Computed values

At the optB88-vdW//rev-vdW-DF2 level, the reaction WO(C6H6)* → W(C6H6)* + O* on W(110) (remark: this method puts whole depositions too far uphill; an adsorbate's ring lies on the surface, and has nearly left its metal) shows a ΔE_rxn (species adsorbed separately) of 0.08 eV.
At the HSE06-D3(BJ)//r²SCAN+rVV10 level, the ligand transfer F* + AlH(CH3)2 → H* + AlF(CH3)2, which hands H to a top La atom (originally bonded to 9 F) on (0001) surface of LaF3 (A = 1.33 nm² per surface cell) (remark: not checked against measurements; other bonds change too) shows a reaction energy from the separated reactants to the separated products of 0.45 eV, a reaction energy with products still adsorbed, relative to the separated reactants of -1.29 eV and a desorption energy (E_des) of the gas-phase product of 1.75 eV.
At the optB88-vdW//rev-vdW-DF2 level, Al(CH3CH(CH2)CH3)Br2_ads → AlBr2_ads + CH3CH(CH2)CH3_ads on Al-terminated D023-ZrAl3(110) (remark: this method puts whole depositions too far uphill) shows a ΔE_rxn (species adsorbed separately) of 0.27 eV.
According to RPBE//r²SCAN+rVV10, the reaction CH3* + H* → CH4(g) (recombinative desorption) at two bonded surface atoms (Ga-CH3 and P-H) on otherwise bare GaAs(110) (lateral cell area of 1.35 nm²) (remark: not checked against measurements) has a reaction energy to the separated products of -0.33 eV, a ΔE_rxn (adsorbed products, before desorption) of -0.20 eV and an E_des of the gaseous product of -0.14 eV.
According to RPBE//r²SCAN+rVV10, the ligand transfer Cl* + Zn(CH3)2 → CH3* + ZnCl(CH3), which hands CH3 to a top Cu atom (originally bonded to 3 Cl) on CuCl(110) (1.60 nm² cell) (remark: not checked against measurements; the product has a lower form; the whole slab distorted, so it may not be the real surface) has a reaction energy from the separated reactants to the separated products of 0.36 eV and a desorption energy (E_des) of the gas-phase product of -0.06 eV.
At the optB88-vdW//rev-vdW-DF2 level, the splitting of adsorbed SiH3CH3 into adsorbed SiH2CH3 and one hydrogen adatom on Si-terminated NbSi2(10-12) with silicon predeposited at an areal density of 13.7 atoms/nm² (lateral cell area: 1.53 nm²) (remark: not checked against measurements; the layer has a lower arrangement that the search missed) shows a ΔE_rxn (species adsorbed separately) of -0.89 eV.
At the RPBE//rev-vdW-DF2 level, the CCHC* → CHC* + C* step on the Si-terminated (210) surface of HfSi (axes b < c < a) (remark: not checked against measurements; the surface itself rearranges) shows a ΔE_rxn (species adsorbed separately) of 1.03 eV.
According to rev-vdW-DF2 on r²SCAN+rVV10 geometries, the reaction Ge-Se + H2 → Ge-H + H-Se of one molecule with one Ge-Se bond in a-GeSe (lowest among the bonds of this kind examined) (remark: the same calculation in r2SCAN+rVV10 missed its lab check on reaction energies; a learned potential made the glass) has a ΔE_rxn (vs. free molecule + empty glass, negative = favourable) of 0.22 eV.
According to optB88-vdW//rev-vdW-DF2, the reaction Al(hfac)(CH3)* → Al(CH3)* + hfac* on Al/Cu-terminated η2-CuAl(001) (axes b < c < a) (hfac: hexafluoroacetylacetonate) (remark: this method puts whole depositions too far uphill) has a ΔE_rxn (species adsorbed separately) of 1.14 eV.
According to RPBE//rev-vdW-DF2, the reaction HCl* → Cl* + H* on Ru/Si-terminated CsCl-type RuSi(110) precovered with 6.2 P per nm² (lateral cell area: 0.97 nm²) (remark: not checked against measurements; the surface itself rearranges) has a ΔE_rxn (species adsorbed separately) of -0.26 eV.
According to HSE06-D3(BJ)//r²SCAN+rVV10 with a ωB97M-V cluster correction, the reaction N-SiH2(NHtBu)* + NH2 → N-SiH2(NH2)* + NHtBu (ligand's substitution by a radical; following N-H* + SiH2(NHtBu)2 → N-SiH2(NHtBu)* + tBuNH2; the grafted Si is bonded to one NH of the surface) on β-Si3N4 (0001) surface with NH2 and NH densities of 6.0 and 6.0 nm⁻², respectively (lateral cell area of 1.50 nm²) (remark: not checked against measurements) has a reaction energy from separated reactants to separated products of -0.21 eV, an energy change from separated reactants to products still adsorbed on the surface of -0.59 eV and an E_des of the gaseous product of 0.38 eV.
According to HSE06-D3(BJ)//r²SCAN+rVV10, the reaction AlMe3 → AlMe2* + Me* (dissociative adsorption) on monolayer MoS2, with one top S in 16 missing (lateral cell area of 1.40 nm²) (remark: not checked against measurements; the path was followed in a higher electronic state) has a reaction energy relative to the separated reactants of -0.15 eV.
At the r²SCAN+rVV10//rev-vdW-DF2 level, the decomposition of chemisorbed or physisorbed Hf(NH2)Cl2 to surface-bound Hf(NH)Cl2 and H on Hf/N-terminated HfN(100) (remark: this method puts whole depositions too far uphill) shows a ΔE_rxn (species adsorbed separately) of -0.57 eV.
According to RPBE//rev-vdW-DF2, the loss of one H atom from adsorbed CH3CH2OH to the Mo(110) surface, leaving CH3CHOH* and H*, at a CO precoverage of 10.7 per nm² (lateral cell area: 1.12 nm²) (remark: not checked against measurements; includes a transfer of charge that depends on the cell, and is probably overstated) has a ΔE_rxn (species adsorbed separately) of -0.55 eV.
According to r²SCAN+rVV10//rev-vdW-DF2, the reaction Ni(iPr-dad)* → Ni* + iPr-dad* on Ni/Si-terminated NiSi(010) (axes b < a < c) (iPr-dad: 1,4-diisopropyl-1,4-diazabutadiene) (remark: this method puts whole depositions too far uphill; the surface itself rearranges) has a ΔE_rxn (species adsorbed separately) of -0.27 eV.
At the r²SCAN+rVV10//rev-vdW-DF2 level, the reaction CH3N(CH)CHCH* → CH3NCH* + C2H2* on Co/Si-terminated CoSi2(110) (remark: not checked against measurements) shows a ΔE_rxn (species adsorbed separately) of -0.46 eV.